Computed values

Fe$_{3}$(PO$_{4}$)$_{2}$·4H$_{2}$O (P2$_{1}$/c)
functional: r²SCAN+U
electron mass (along b): 19 m_e
electron mass (at 17° from the normal to the bc plane): 30 m_e

Na$_{3}$LiZr$_{2}$O$_{6}$ (C2/m)
functional: r2SCAN
electron mass (along b): 1.0 m_e
electron mass (at 12° from the normal to the bc plane): 1.2 m_e
electron mass (at 12° from c): 2.0 m_e

NaBa3IrO6 (R-3c)
functional: r2SCAN
electron mass (in the ab plane): 8.4 m_e
electron mass (along c): 5.9 m_e

Na4PbS4 (P-421c)
functional: r2SCAN
electron mass (in the ab plane): 0.62 m_e
electron mass (along c): 0.73 m_e

Bi(SO4)F (Pnma)
functional: r2SCAN
electron mass (along b): 0.91 m_e
electron mass (along c): 1.1 m_e
electron mass (along a): 3.6 m_e

CaMg$_{2}$WN$_{4}$ (Pmn2$_{1}$)
functional: r2SCAN
electron mass (along a): 1.0 m_e
electron mass (along c): 1.1 m_e
electron mass (along b): 2.0 m_e

Rb$_{3}$LaU$_{2}$Se$_{6}$ (C2/m)
functional: r²SCAN+rVV10
electron mass (along b): 0.33 m_e
electron mass (along a): 0.34 m_e
electron mass (normal to the ab plane): 0.71 m_e

Cs$_{6}$GaSb$_{3}$ (P2$_{1}$/m)
functional: r²SCAN+rVV10
electron mass (at 3° from the normal to the bc plane): 0.33 m_e
electron mass (at 3° from c): 0.34 m_e
electron mass (along b): 1.6 m_e